Mg3La2Zn3 in R3m, Al substituting for Zn (site 1 of 3), 1 in 12 by PBEsol -> density of states within about 0.4 eV of the Fermi level 0.451 states/eV per atom
CeIn4Pd in Cmcm by BEEF-vdW -> net magnetic moment 0.2 μB/atom
PbS3Sn2 in P-1, V_S× defect (site 1 of 3), supercell size: 36 atoms by HSE06 -> calculated widest gap near the Fermi level 1.326 eV, calculated gap between filled and empty levels 1.326 eV
As4Co3IrTi4 in P-43m by HSE06 -> formation energy -0.9 eV/atom
half-Heusler RuSbV, (110) slab, 12.7 Å thin film by PBEsol -> work function 4.4 eV
TiMo2NbTe7Se in Pm by r²SCAN+rVV10 -> density of states within about 0.4 eV of the Fermi level 0.591 states/eV per atom, energy of mixing from TiMo2NbSe8 and TiMo2NbTe8 in the Pmm2 structure 12.68 meV/atom
AuOY in P4/nmm, La_Y defect, sublattice concentration 1/8 by r²SCAN -> substitution energy 0.3 eV
Ni2SnY2, (100) slab, slab thickness of about 7 Å, indexed in the ordered cell, Ni atoms nearest the surface replaced with Ir by r²SCAN (remark: doubtful) -> density of states within about 0.2 eV of the Fermi level 0.656 states/eV per atom
Cu7Ge in Fm-3m, Sb substituting for Ge, 1 in 4 by PET-OMat-S (machine-learned potential) -> substitution energy 0.6 eV
Mg3Ag2Ga4Al2 in P-3m1, (0001) surface, 12.2 Å film by vdW-DF-cx (remark: doubtful: it includes the strain energy of another functional's geometry) -> surface energy 0.9 J/m2
TiIr2Ga in P4/mmm, Sn substituting for Ga, 1 in 8 by r²SCAN+SOC -> density of states within about 0.4 eV of the Fermi level 0.522 states/eV per atom
SrSnO3 in C2221 by HSE06 -> calculated widest gap near the Fermi level 3.735 eV, calculated gap between filled and empty levels 3.735 eV; vs expt.: SrSnO3 (orthorhombic, Pnma): optical gap = 3.88 eV (powder, UV-Vis reflectance)
OSbSe in C2, 2D slab, 1 monolayer by rVV10 -> mean distance to the nearest neighbour 2.159 Å, height between the outermost atoms 1.925 Å, lattice constant a 3.777 Å, lattice constant b 14.98 Å
Mg14ZnSi in P-6m2 by r²SCAN -> lattice constant a 6.222 Å, lattice constant c 10.06 Å
SrCa2Cu2 in P4/mbm, K substituting for Sr, 1 in 6 by HSE06 (remark: doubtful: it includes the strain energy of another functional's geometry) -> substitution energy 0.7 eV
MgY2Sc in P4mm, (110) surface, 7.4 Å film by r²SCAN -> mean distance to the nearest neighbour 3.127 Å, distance between the film's outermost nuclei 5.026 Å, shortest distance between two atoms 2.957 Å
BK2LiO3 in P1, P_O defect (site 3 of 3), sublattice concentration 1/18 by HSE06 -> substitution energy 5.7 eV
SrB2C2 in I4/mcm by r²SCANh -> volume 12 Å³/atom
Cd2Zn3Se2Te3 in Cm by r²SCAN -> lattice constant a 14.28 Å, lattice constant b 4.330 Å, lattice constant c 10.58 Å, β of the conventional cell 119.0 °
Y4PoTe3 in Pm-3m by r²SCAN -> calculated band gap 0.0 eV
As4Ca5P4 in C2/m by r²SCAN-L -> mean electron effective mass 0.50 m_e
NiPdSn4 in P4/mmm by PET-OMat-S (machine-learned potential) -> volume 22 Å³/atom
Ca2Pd6Sb in C2/m, Co_Pd defect (10-fold site), sublattice concentration 1/24 by PBEsol -> density of states within about 0.4 eV of the Fermi level 0.528 states/eV per atom, spin polarisation near the Fermi level -9.77 %, net spin moment of the cell 1.33 μB, largest spin moment on one atom 1.362 μB
CdPb4Te5 in C2/m, Al_Pb defect (site 2 of 2), sublattice concentration 1/12 by PET-OMat-S (machine-learned potential) -> substitution energy 0.4 eV
PtTa in P4/nmm, Pt_Ta× defect, 32-atom supercell, Pt-rich conditions by PBEsol -> formation energy 0.1 eV
Ge2Pd7Sc, (100) slab, slab thickness of about 8 Å, indexed in the ordered cell, Pd atoms nearest the surface replaced with Pt by PBEsol -> density of states within about 0.2 eV of the Fermi level 0.398 states/eV per atom
wolframite-type MgO4W in P2/c, Sr_W defect, sublattice concentration 1/8 by HSE06 (remark: doubtful: two programs disagree under PBEsol) -> substitution energy 8.8 eV
MgMnBi2S4Br2 in C2/m, (100) surface, 12.5 Å film by r²SCAN+rVV10 (remark: not the ground state; doubtful: it includes the strain energy of another functional's geometry) -> surface energy 0.5 J/m2
CdHK2Sb in P2_1/m by rMS-RPBEl -> mean electron effective mass 0.26 m_e
Bi2SbTe in R-3m, (11-20) slab, 9.2 Å thin film by MGGAC -> calculated band gap 0.0 eV
As2GeTe4 in R-3m, Mn_Te defect (3-fold site), sublattice concentration 1/16 by HSE06 (remark: doubtful: the moment doesn't fit the electron count, so bands are partly filled on this k-mesh) -> calculated gap between filled and empty levels 0.000 eV, net spin moment of the cell 3.75 μB, largest spin moment on one atom 4.298 μB
Ge2O8TaY in I-4m2, V_Ge× defect (site 2 of 2), 36-atom supercell, elemental reference states by SevenNet-0 (machine-learned potential) (remark: doubtful) -> formation energy 9.8 eV